Formula & Space group & Case & Method & Remark & Engineering shear strain γ_m corresponding to the stress maximum [%] \\
\hline
rhombohedral LiNbO3 (lithium niobate) & R3c, #161 & LiNbO3 prototype, fully relaxed shear in the (0001)[-1100] slip system & RPBE & not checked against measurements; the structure may change to another form before the highest stress & 21 \\
cubic CdTe (cadmium telluride) & F-43m, #216 & (111)[11-2] shear loading, all other σ_ij = 0 & PBEsol & not checked against measurements; another distortion may set in much earlier & 43.9 \\
cubic Al (aluminum) & Fm-3m, #225 & (110)[1-10] shear loading, all other σ_ij = 0 & RPBE & not checked against measurements; in r2SCAN an instability sets in before the peak & 21 \\
cubic CaF2 (calcium fluoride) & Fm-3m, #225 & fluorite phase, (001)[100] shear deformation with the remaining strain components free to relax & PBEsol & not checked against measurements; in r2SCAN an instability sets in before the peak & 42 \\
orthorhombic NiSi (nickel monosilicide) & Pnma, #62 & MnP structure with b < a < c, sheared on the (101) plane in the [010] direction, remaining stresses relaxed to zero & r2SCAN & not checked against measurements; not well converged with the k-mesh, so an early peak may not be real; the crystal gives way abruptly & 11.4 \\
cubic Au (gold) & Fm-3m, #225 & (110)[1-10] shear loading, all other σ_ij = 0 & RPBE & not checked against measurements; so low a stress is rough, and there may be a later peak & 14 \\
trigonal La2O3 (lanthana) & P-3m1, #164 & A-type structure, in shear on (0001) along [-12-10], other stresses relaxed & PBEsol & not checked against measurements; another distortion may set in much earlier; the functionals may not fail in the same way; the indices depend on the axes' setting, which may be turned 180° about c from the usual one & 17.5 \\
hexagonal Si3N4 (silicon nitride) & P63/m, #176 & β-Si3N4-type phase, (01-10)[2-1-10] slip system, shear with all other strains free to relax & RPBE & not checked against measurements & 19.2 \\